{"formula": "gamma-MoC", "sg": "P-6m2", "case": "under biaxial strain of +3% in the (10-10) plane", "xc": "WC", "calculated energy gap [eV]": 0.00, "lab value": "unstrained MoC (NaCl type, Fm-3m): band gap 0 eV (a metal, no gap)"}
{"formula": "Ba2Ta2O7", "sg": "Imma", "case": "shear strain of +2.4% between the [001] and [010] directions", "xc": "GW (G0W0@HSE06)", "calculated energy gap [eV]": 4.91}
{"formula": "Zr2SSeTe2", "sg": "P3m1", "case": "+0.5% uniaxial strain along [11-20]", "xc": "HSE06+D3(BJ)", "calculated energy gap [eV]": 0.00}
{"formula": "hexagonal Mg3BN3", "case": "external pressure of 8 GPa", "xc": "DFT-HSE06", "calculated energy gap [eV]": 2.69}
{"formula": "Al5P2AsBi2", "sg": "I-4m2", "xc": "DFT-HSE06", "calculated energy gap [eV]": 0.91}
{"formula": "layered LiMoO2", "sg": "R-3m", "xc": "PBEsol+DMFT", "calculated energy gap [eV]": 0.00}
{"formula": "Na2Cu2ZrTe4", "sg": "C2/m", "xc": "HLE17", "calculated energy gap [eV]": 0.00}
{"formula": "wurtzite MgSe", "sg": "P6_3mc", "case": "under biaxial strain of +2.4% in the (10-10) plane", "xc": "evGW0@PBEsol", "calculated energy gap [eV]": 4.06, "lab value": "unstrained MgSe (zincblende, F-43m): band gap 4.0 eV"}